When substitutional Si on the C site near the SiO2/4H-SiC(11-20) interface (2.0 Å into the 4H-SiC from interface 2, at a site bonded to 4 Si, Fermi level at the VBM of 4H-SiC, against Si and graphite) is calculated with DFT-r2SCAN (remark: one site in one model; includes a wider rearrangement of the stack; not converged with the cell's size; its depth differs with its charge; not checked against measurements), the ΔE_f, charge state +2 is 1.39 eV.
When wurtzite AlN alloyed with Zn and Si at 16.7% and 16.7% of the cation sites, respectively ((0001) film, ε_xx = ε_yy = +1%, single SQS cell (Al32Zn8Si8N48), single ferroelectric domain) is calculated with DFT-PBEsol (remark: the same calculation in r2SCAN+rVV10 missed its lab check), the clamped-film piezoelectric coefficient d33,f along the film normal is 4.29 pm/V.
When the gas-phase dissociative ionization e⁻ + CHF=CH → CHFC + H⁺ + 2 e⁻ (parent molecule: 2-fluorovinyl radical) is calculated with CCSD(T)//ωB97X-D3(BJ) (remark: not checked against measurements), the thermochemical onset at 0 K is 17.60 eV.
When dissociative electron attachment to gas-phase CoBr producing Co⁻ and Br is calculated with B2GP-PLYP-D3(BJ)//ωB97X-D3(BJ) (remark: not checked against measurements; the double hybrid and the other functionals disagree; spin-contaminated; an electronic state is unsure), the thermochemical onset at 0 K is 1.81 eV.
When the aqueous equilibrium [Fe(NH3)4(H2O)2]³⁺ + NH3 ⇌ [Fe(NH3)5(H2O)]³⁺ + H2O is calculated with PBE0-D3(BJ)/SMD//B3LYP-D4 with 12 explicit outer waters (remark: the same calculation in ωB97M-V/SMD missed its lab check; the method's mean absolute error on like measurements is 2.2 log units), the log10 of the stability constant at 25 °C is -2.3.
When the gas-phase dissociation ZnCl(hmds)⁺ → ZnCl + hmds⁺ (rearranged) (hmds: bis(trimethylsilyl)amido) is calculated with ωB97M-V//ωB97X-D3(BJ) (remark: not checked against measurements), the dissociation energy D_0 is 1.19 eV.
When wurtzite GaN alloyed with Zn and Hf at 16.7% and 16.7% of the cation sites, respectively ((0001) thin film under 0% biaxial strain, one quasirandom Ga32Zn8Hf8N48 supercell) is calculated with DFT-r2SCAN (remark: not checked against measurements), the open-circuit longitudinal sound velocity along the c axis is 6.48 km s⁻¹.
When the reaction O-H* + Ru(EtCp)2 → O-Ru(EtCp)* + EtCpH (Ru(EtCp)2 = bis(ethylcyclopentadienyl)ruthenium) at a full inhibitor layer of butanoic acid (bound by nPrCOOH + OH* → C4H7O2* + H2O; 3.4 per nm²), less one molecule per cell, on a-SiO2 slab with 4.1 surface OH per nm² (surface cell area 1.45 nm², p = 10 Pa) is calculated with transition-state theory on rev-vdW-DF2//r²SCAN+rVV10 (remark: not checked against measurements; an unconfirmed saddle; one patch of a glass that a learned potential made; the slab has a lower form; with estimated vibrations), the Arrhenius activation energy of the reaction from the adsorbed state at 250 °C is 1.92 eV, the log10[k(250 °C)/s⁻¹] for the adsorbed precursor state reacting is -7.4, the log k_b (base 10, backward reaction, s⁻¹) at 250 °C is 6.6 and the log10 of the probability of reaction per gas-surface collision at 250 °C is -19.9.
When Au at the In position (Au_In) in bixbyite indium sesquioxide (Ia-3, No. 206) (lowest-energy configuration for each charge state) is calculated with DFT-HSE06 (remark: not checked against measurements), the minimum eigenvalue of the elastic dipole tensor P(q = +2), electron chemical potential at the VBM (positive for a defect that expands the host) is -3.6 eV, the middle of the three eigenvalues of the elastic dipole P, charge state q = +2, Fermi level pinned at the VBM, P > 0 for expansion is -3.6 eV and the P_max(q = +2, E_F = E_VBM), largest eigenvalue of the elastic dipole tensor (positive = expansion) is 0.0 eV.
We ran HSE06 on r²SCAN geometries on an O atom (bonded to 1 In and 2 Ga; 3.39 Å from the defect) at an O vacancy (charge 0; the missing O was bonded to 2 In and 1 Ga; nearest metals Ga at 1.7 Å, In at 1.9 Å, In at 2.7 Å, In at 3.5 Å and In at 3.6 Å) in non-crystalline InGaZnO4 (remark: such values missed their lab check; a learned potential made the glass) and found that its oxygen-17 quadrupolar coupling C_Q is 5.71 MHz.
We ran DFT-PBEsol on S substituting for Ru at the metastable form of the coincidence interface of RuAl(110) with O-terminated α-quartz SiO2(0001) (Γ = 1/1.26 atoms/nm², 10:6 interface supercell, twisted by 0°, SiO2 lattice strained 1.1% and -1%) (remark: the same calculation in r2SCAN missed its lab check; an idealized interface, with no sites tried inside the SiO2; the partner has distorted; the clean interface may be only metastable; a lower, rearranged form isn't counted; the interface was relaxed in a higher electronic state; the conductor would break within itself first; the fracture surfaces are metastable; the bare oxygen-rich face may have a lower form) and found that its effect of solute on work of separation, per solute atom, Rice-Wang (positive = cohesion-enhancing, negative = embrittling), RuAl-side fracture surface carrying the solute is -0.17 eV.
We ran DFT-r2SCAN on Co at the Ge position (Co_Ge) in tetragonal ordered Ge0.25Si0.75 (P-4m2, No. 115) (chemically ordered alloy) and found that its r_min(Co–Si), charge state q = +1 is 2.23 angstrom, its off-center displacement of Co (charge state +1) is 0.08 angstrom, its r_min(Co–Si), charge state q = 0 is 2.23 angstrom and its off-center displacement of Co (charge state 0) is 0.05 angstrom.
We ran DFT (LDA) on Be-doped wurtzite ZnO with Be on 25% of cation sites ((0001) thin film under -1% biaxial strain, one quasirandom Zn36Be12O48 supercell) (remark: the same calculation in HSE06 missed its lab check) and found that its calculated energy gap (counting any defect levels) is 1.68 eV.
When a Mo atom (in MoO2; bonded to 2 O, and to 3 Cu of the surface) of the adsorbed product of the step MoO2Cl* → MoO2* + Cl* (earlier: MoO2Cl2 dissociates at its bond to Cl) on bare (111)-oriented copper surface (adsorbed at an areal density of 1.14/nm²) is calculated with RPBE ΔSCF on r²SCAN+rVV10 geometries (remark: its lab check passed, but had no case like this; its calibration, in a metal, may not carry over; the product may have lower forms; about the mean of a spin-split line; less sure for a transition metal in a compound), the Mo 3d5/2 core-electron binding energy (CEBE) from E_F on a scale anchored to one measured line is 228.49 eV.
We ran optB88-vdW//rev-vdW-DF2 on the surface reaction CH3CH2CH2* → CH3CHCH2* + H* on the Si-terminated PtSi(011) surface (axes b < a < c) (remark: not checked against measurements) and found that its reaction energy at infinite separation of the adsorbed species is -0.12 eV.
We ran rev-vdW-DF2 on an ordered monolayer of the phosphonic acid C4H11O3P (R-PO(OH)2 → RPO3H* + H*, R = butyl, H* on a surface anion) on bare α-Al2O3(0001) (2.56 molecules per nm², 1 per cell) (remark: not checked against measurements; protons moved, so the layer isn't quite the equation's product; includes a rearrangement of the surface) and found that its energy change per molecule on reaction of the gas with the uncoated surface (negative if energy is released) is -4.59 eV and its ΔE_rxn per unit area (vs uncoated surface + gas, negative if exothermic) is -11.7 eV/nm².
When gaseous NbO(OMe) (name: methoxooxoniobium) is calculated with r²SCAN-D4//ωB97X-D3(BJ) (remark: not checked against measurements; a ground state's spin is unsure), the adiabatic electron affinity (EA_a) is 1.04 eV and the VDE (anion) is 1.25 eV.
When N migration by the vacancy mechanism in monoclinic ZrO2 (P21/c) (path: the lowest for long-range travel along one line, on O's site, paired with a vacancy of O, charge -1) is calculated with DFT-r2SCAN (remark: not checked against measurements), the migration barrier is 2.71 eV.
We ran B2GP-PLYP-D3(BJ)//ωB97X-D3(BJ) on the gas-phase dissociative electron attachment e⁻ + YEtCl2 → YCl2 + C2H5⁻ (remark: not checked against measurements) and found that its thermochemical onset at 0 K is 3.05 eV.
We ran RPBE//r²SCAN+rVV10 on the reaction N2H4 → NH2* + NH2* (dissociative adsorption) on Rh(111) surface, no adsorbates or surface termination groups (surface cell area 0.99 nm²) (remark: r2SCAN+rVV10 missed its lab check on barriers; its electronic state is in doubt; r2SCAN+rVV10's magnetism here may be an artefact) and found that its E_a from the adsorbed state is 0.34 eV, its transition state energy with respect to the isolated reactants is -0.24 eV and its reverse activation energy is 1.54 eV.
When wurtzite AlN with Lu on 33.3% of the cation sites ((0001) film at +3% biaxial strain, one quasi-random Al32Lu16N48 cell) is calculated with r²SCAN+rVV10, the mean Z*_⊥(Al), perpendicular to c is 2.65 e, the average cc component of the Born effective charge tensor of Al is 2.81 e, the mean Z*_⊥(Lu), perpendicular to c is 2.83 e, the average cc component of the Born effective charge tensor of Lu is 3.31 e, the mean Z*_⊥(N), perpendicular to c is -2.71 e and the average cc component of the Born effective charge tensor of N is -2.97 e.
We ran DFT-r2SCAN on an In atom (bonded to 5 O; 3.24 Å from the defect) at interstitial H (charge -1; as H on metal; nearest metals In at 1.8 Å, Zn at 2.3 Å, Zn at 2.6 Å, Zn at 2.7 Å and In at 3.2 Å) in non-crystalline In-Zn oxide of metal composition In:Zn = 1:1 (remark: not checked against measurements; a learned potential made the glass; usually not the lowest form at this charge; without the cell's charged background, about 0.2 eV higher per unit of positive charge; with the core hole its sign may differ) and found that its initial-state In 1s core-level shift (CLS) from the mean In binding energy in the defect-free film is 0.30 eV and its initial-state In 1s core-level shift (CLS) from the same atom's binding energy in the pristine structure is -0.03 eV.
When the reaction [C5H14NSi]* + Hf(NMe2)4 → NMe2* + [C5H14NSi]Hf(NMe2)3* (Hf(NMe2)4 = tetrakis(dimethylamido)hafnium) at a full inhibitor layer of (dimethylamino)trimethylsilane (bound by SiMe3(NMe2) → SiC5H14N* + ½ H2; 2.0 per nm²), less one molecule per cell, on Co (0001), bare (surface cell area 1.47 nm², p = 10 Pa) is calculated with transition-state theory on optB88-vdW//r²SCAN+rVV10 (remark: not checked against measurements; a structure isn't fully relaxed; from a constrained structure, not a true saddle; the final products' energy is unknown; with estimated vibrations), the log10 of the net rate per site in s⁻¹ at 150 °C, ignoring competing reactions is -14.8, the log10 of the net rate per site in s⁻¹ at 250 °C, ignoring competing reactions is -12.7 and the log10 of the net rate per site in s⁻¹ at 350 °C, ignoring competing reactions is -11.5.
We ran ωB97M-V//ωB97X-D3(BJ) on gaseous Pd(OH)2 (name: dihydroxopalladium) (remark: the singlet is spin-contaminated, so the true gap is probably about twice this) and found that its relative electronic energy of the singlet (triplet = 0) is 0.20 eV.
When the reactant complex of the gas-phase abstraction Hf(N(CH3)2)4 + H → Hf(CH3NCH2)(N(CH3)2)3 + H2 (doublet state) is calculated with r²SCAN-D4//ωB97X-D3(BJ) (remark: not checked against measurements), the enthalpy at 298 K with respect to the infinitely separated reactants is -57.2 kJ/mol.
We ran r²SCAN ΔSCF on HSE06 geometries on an N atom (bonded to 3 Si at 1.62 to 1.75 Å; 5.5 Å into the amorphous Si3N4 from the interface) in a stack of Si3N4 on Si(111) (remark: atoms' shifts narrowly missed their lab check; one small model of the interface) and found that its core-level shift (CLS) of N 1s from its mean binding energy at interior sites of the amorphous Si3N4 is 0.05 eV.
When an unsupported 6-cation-layer Hf0.5Zr0.5O2 (001) slab cleaved from the monoclinic P21/c phase (alternating Hf/Zr layers, coverage of 2 HCl per 27 Å² surface cell on each side) is calculated with PBEsol on r²SCAN+rVV10 geometries (remark: not checked against measurements; sensitive to the arrangement of H), the unsigned vacuum potential jump ΔV_vac between opposite faces is 0.15 eV.
When a vacancy of Ga next to a vacancy of O in beta-Ga2O3 (C2/m) (charge 0, spin 1/2, on the Ga site with 4 O at a mean 1.84 Å and the O site with 3 Ga at a mean 1.91 Å, about Cs symmetry, nucleus: Ga with 6 O at 1.96 to 2.03 Å, part of the defect, 3.67 Å from the atom with the most spin) is calculated with r²SCAN on HSE06 geometries (remark: the isotropic part lacks core polarization; in a test radical the isotropic part was over 25% off the all-electron value), the isotropic hyperfine parameter a(⁶⁹Ga) is -5.39 MHz and the ⁶⁹Ga anisotropic hyperfine parameter b (A∥ = a + 2b) is 0.39 MHz.
When the gas-phase reaction Ga(NEt2) → GaH + EtN=CHMe is calculated with ωB97M-V//PBE0-D3(BJ) (remark: not checked against measurements), the enthalpy of reaction at 298 K is 151.3 kJ/mol, the Gibbs free energy change of the reaction at 298 K and 1 bar is 103 kJ/mol, the Gibbs free energy change of the reaction at 500 K and 1 bar is 70 kJ/mol and the Gibbs free energy change of the reaction at 700 K and 1 bar is 36 kJ/mol.
When tetragonal Al3V (vanadium trialuminide) (I4/mmm, No. 139) (D0_22 structure, 0.2 at.% excess Al) is calculated with RPBE + dilute-defect thermodynamics (remark: the same calculation in r2SCAN missed its lab check on diffusion in compounds; a lower path may exist; uses lower magnetic states in which it wasn't relaxed), the Q_2V,eff (∥ c, 300 °C), E_f,2V + E_m,2V is 4.42 eV.
We ran PBEsol ΔSCF on r²SCAN+rVV10 geometries on a surface N atom (bonded to H and 3 Al; level with the adsorbate-free surface's top heavy atom) beside reacted H2 (split into H (on N) and H (on Al)) on bare AlN(10-10) (coverage 1.08 per nm²) (remark: its lab check passed, but had no case like this; other products may be lower) and found that its E_B(N 1s) (adsorbate-free surface E_vac = 0, calibrated to one experimental line) is 402.83 eV and its N 1s BE shift from the substrate signal is 1.47 eV.
When a Ga atom (bonded to 4 N at 1.95 to 1.96 Å; 6.2 Å into the GaN from the interface at the Ga face (0001) of GaN) in a stack of epitaxial Al0.25Ga0.75N constrained to the in-plane lattice of its GaN(0001) substrate is calculated with PBEsol ΔSCF on HSE06 geometries (remark: atoms' shifts narrowly missed their lab check; one small model of the interface; the alloy is an ordered stand-in), the Ga 2p BE shift (reference: mean peak position inside the GaN) is 0.00 eV, the ΔE_B(Ga 2p, initial state) relative to the GaN interior mean is 0.00 eV and the electronic relaxation contribution to the Ga 2p BE shift from the average over interior gallium atoms of the GaN is 0.00 eV.